Compound & Symmetry & System & Theory & Remark & Result \\
\hline
oxygen vacancy (V_O) close to the interface between amorphous Al2O3 and amorphous InGaZnO4 & - & 2.5 Å into the amorphous InGaZnO4 from interface 2 & hybrid DFT (HSE06) & one site in one model; the glass itself may hold the carrier; a nearby site is lower; a lower state of another sort isn't counted; a lower structure may be missing; this method missed its lab check & (+2/0) charge transition level above the a-InGaZnO4 VBM 2.23 eV \\
gas-phase ligand-exchange reaction PtCl2(CO)2 + SiH3N(CH3)2 → Pt(N(CH3)2)Cl(CO)2 + SiH3Cl & - & - & PBE0-D3(BJ)//ωB97X-D3(BJ) & not checked against measurements & enthalpy of reaction at 298 K 41.2 kJ/mol \\
clean (110) surface of tungsten & - & C atom (in C4H10AlO; bonded to 3 H and Al) of reacted AlMe2(OiPr) (split into C4H10AlO (on W) and CH3 (on W)), coverage 0.88 per nm² & RPBE ΔSCF on r²SCAN+rVV10 geometries & its lab check passed, but had no case like this; other products may be lower; a charge-transfer final state, so the main line may lie higher & C 1s core-electron binding energy (CEBE) from EF on a scale anchored to one measured line 283.74 eV \\
wurtzite AlN with Sc on 50% of the cation sites, with the dopants confined to every second basal plane & - & stress-free, Al24Sc24N48 cell, uniform polarization reversal through the layered hexagonal structure & DFT (r2SCAN) & not checked against measurements & switching barrier Eb 83.5 meV per formula unit; total energy change on polarization reversal with the dopant configuration frozen 0.0 meV per formula unit \\
NH2/NH-terminated amorphous Si3N4 (4.3 NH2/nm², 4.3 NH/nm²) & - & (cyclopentadienyl)tris(dimethylamido)hafnium adsorbed on a full inhibitor layer of pivalic acid (bound by tBuCOOH + NH2* → C5H9O2* + NH3; 3.4 per nm²), 1.16 nm² cell & r²SCAN+rVV10 & not checked against measurements; one patch of a glass that a learned potential made; the slab has a lower form & molecular ΔE_ads (negative for binding) -0.75 eV \\
α-Al2O3 & R-3c & carbon interstitial (C_i), net spin 1 μB at charge +1 and 0 μB at charge 0, in a metastable form at charge 0 & hybrid DFT (HSE06) & one charge is never the lowest (negative U); one vibration describes it poorly; such barriers missed their lab check, and real ones can be far lower & classical electron-capture energy barrier from the crossing of the configuration-coordinate curves, initial charge +1 0.34 eV; Marcus-theory energy barrier to electron capture, initial charge +1 0.14 eV; ΔEb for hole capture, q = 0 (classical, from potential energy curves along the configuration coordinate) 2.14 eV; Marcus activation energy for hole capture by the defect in charge state 0 0.28 eV \\
individual Zr atom on a free-standing graphene membrane with one C vacancy, its 3 undercoordinated neighbours replaced by N & - & - & RPBE on r²SCAN+rVV10 geometries & the same calculation in r2SCAN+rVV10 missed its lab check & maximum binding energy over all sites, relative to the free atom (positive = bound) 5.63 eV; transition-state energy relative to the isolated atom, for passage through the sheet -3.92 eV; energy relative to an adatom on the pristine sheet at its deepest site -4.24 eV; energy of the penetration transition state referenced to the adatom on the pristine sheet -2.53 eV \\
single Ru adatom on monolayer MoS2 under 1.5% of biaxial tension & - & - & r²SCAN+rVV10 & - & adatom–S bond length (shortest) at the lowest-barrier diffusion transition state 2.19 Å; zTS − z_top(clean) for the lowest-barrier hop 1.24 Å; atoms-in-molecules (AIM) charge at the saddle point of the minimum-barrier hop 0.47 e; absolute Hirshfeld spin moment of the adatom at the saddle point of the easiest hop 1.64 μB \\